Q: What does r²SCAN give for Ba₂Nb₂TeO₁₀ [No. 61]?
A: The bulk modulus is 82 GPa.

Q: What does r²SCAN give for NaPrTiO₄ [No. 129]?
A: The mean Bader basin volume (Na) is 9.0 Å³, the mean Bader basin volume (Pr) is 16.4 Å³, the mean Bader basin volume (Ti) is 7.1 Å³ and the mean Bader basin volume (O) is 14.7 Å³.

Task: estimate the r2SCAN+rVV10 result for Rb₂CdSiTe₄ [No. 121].
Answer: hole mass (in the ab plane) 0.88 m_e and hole mass (along c) 1.0 m_e

Task: estimate the r2SCAN+rVV10 shifted to the HSE06 gap result for Rb₃PmEr₂S₆ [No. 12] (remark: 4f levels left out).
Answer: onset of direct absorption at 1 per μm 3.81 eV, calculated onset above band gap 0.63 eV, onset of direct absorption at 10 per μm 3.90 eV, direct absorption at 589 nm 0.00 per μm and efficiency of an ideal solar cell 0.5 μm thick by direct absorption 0.3 %

Q: What does r²SCAN give for Sc₂HfZnN [No. 123]?
A: The quadrupole coupling size (Hf) is 3562 MHz, the highest NQR line (Hf) is 763 MHz, the field gradient Vzz (Zn) is 0.18 ×10²¹ V/m², the field gradient's asymmetry (Zn) is 0.00, the quadrupole coupling size (Zn) is 0.522 MHz and the highest NQR line (Zn) is 0.156 MHz.

Task: estimate the r²SCAN result for BaCoS₂ [No. 2].
Answer: elastic constant (C24) 0.9 GPa, elastic constant (C25) -0.2 GPa, elastic constant (C26) 0.1 GPa, elastic constant (C34) 0.5 GPa, elastic constant (C35) -0.1 GPa and elastic constant (C36) -0.2 GPa

Task: estimate the r²SCAN result for MgPt₂Ga [No. 139].
Answer: calculated band gap 0.00 eV

Q: What does r²SCAN give for Zr4TiN5 [I4/m]?
A: The shear modulus is 158 GPa, the Young's modulus is 395 GPa, the Poisson ratio is 0.25, the density is 6.91 g/cm³, the hydrostatic bulk modulus is 263 GPa and the universal anisotropy index is 0.29.

Q: What does r2SCAN+U+rVV10 give for LiTlMnBr₄ [No. 82]?
A: The field gradient Vzz (Li) is 0.031 ×10²¹ V/m², the field gradient's asymmetry (Li) is 0.00, the quadrupole coupling size (Li) is 0.030 MHz, the highest NQR line (Li) is 0.015 MHz, the field gradient Vzz (Tl) is 2.40 ×10²¹ V/m² and the field gradient's asymmetry (Tl) is 0.00.

Task: estimate the r²SCAN result for La2Pd2AsP [P-6m2].
Answer: states at the Fermi level 0.14 per eV per atom

Q: What does r²SCAN give for ErPt₂Si [No. 62]?
A: The wavelength (dip in reflectance) is 740 nm and the reflectance (dip in reflectance) is 46 %.

Task: estimate the r2SCAN+rVV10 shifted to the HSE06 gap result for Cs₂NaAmCl₆ elpasolite.
Answer: refractive index at long wavelengths 1.64, electronic permittivity 2.69, refractive index at 589 nm 1.66, Abbe number 39, onset of direct absorption at 1 per μm 3.11 eV and calculated onset above band gap 0.10 eV

Task: estimate the r²SCAN result for Ti₄Ni₁₅Ga [No. 123].
Answer: resistivity times mean free path along worst axis 84.2 ×10⁻¹⁶ Ω m² and spin polarisation of current 5 %

Q: What does r²SCAN give for ordered NiSb₀.₇₅As₀.₂₅ [No. 187]?
A: The interband ε2 (0.5 eV) is 74, the interband ε2 (0.75 eV) is 38, the interband ε2 (1 eV) is 31, the interband ε2 (1.25 eV) is 27, the interband ε2 (1.5 eV) is 24 and the interband ε2 (2 eV) is 14.

Q: What does r²SCAN give for Pa₂O₂Se [No. 164]?
A: The plasma frequency is 1.81 eV, the rms Fermi velocity is 1.87 ×10⁵ m/s, the resistivity times mean free path is 30.0 ×10⁻¹⁶ Ω m², the lowest plasma frequency is 1.78 eV, the highest plasma frequency is 1.87 eV and the resistivity times mean free path along best axis is 29.5 ×10⁻¹⁶ Ω m².

Task: estimate the r²SCAN result for HoCuGe [No. 186].
Answer: absorption of a small sphere in water (400 to 700 nm) 16 μm²/μm³ and absorption of a small sphere in water (700 to 1350 nm) 2.1 μm²/μm³